Simulation summary

Q: What does r²SCAN give for RbNaO in P4/nmm?
A: The ⟨q_Bader⟩(Rb) is 0.76 e, the ⟨q_Bader⟩(Na) is 0.82 e and the ⟨q_Bader⟩(O) is -1.58 e.

Task: estimate the r²SCAN result for orthorhombic CaAl2SiN4 in Pmn2_1.
Answer: m*h,a 2.9 m_e, hole effective mass along the c axis 8.3 m_e and hole effective mass along [010] 8.7 m_e

Q: What does r2SCAN+rVV10 give for monoclinic potassium thallium lanthanum chloride (KTl2LaCl6) in P2_1/c?
A: The computed lowest direct bandgap including spin-orbit interaction is 4.26 eV.

Q: What does r2SCAN+rVV10 shifted to the HSE06 gap give for triclinic (C6H8N2)(C6Br2F4) in P-1?
A: The n(589 nm) at 26° from the a axis is 1.65, the refractive index at 589 nm in a direction 39° from the b axis is 1.72 and the n(589 nm) at 37° from c is 1.98.